First-principles data

Zr6Al2N in Fm-3m, (111) surface by r²SCAN → work function 4.02 eV
tetragonal AgAu4 in I4/m, (310) facet by r²SCAN → work function 4.86 eV
monoclinic Pb3Pd5 in C2/c, (110) facet by r²SCAN → work function 4.24 eV
ZnNi4O8 in R-3m, (0001) surface by r²SCAN → work function 4.68 eV
rhombohedral HfLa4N5 in R-3m, (10-14) facet by r²SCAN → work function 2.37 eV
monoclinic Mg2N5Zr3 in C2/m, (201) facet by r²SCAN → work function 2.29 eV
Cr2B in I4/mcm, (312) surface, no spin by r²SCAN → work function 4.59 eV; vs experiment: Cr2B (phase not stated): work function = 2.58 eV (298 K)
orthorhombic Ba2BiSn2 in Cmmm, (041) facet by r²SCAN+rVV10 → work function 2.96 eV
orthorhombic N3Th2Ti in Immm, (011) facet by r²SCAN → work function 3.10 eV
rhombohedral Ru7TaTi6 in R-3, (8-3-52) facet by r²SCAN → work function 3.66 eV
RuIrSiP in P21/c, (001) surface by r²SCAN → work function 4.91 eV
Sr4ON in P2/m, (111) surface by r²SCAN → work function 2.31 eV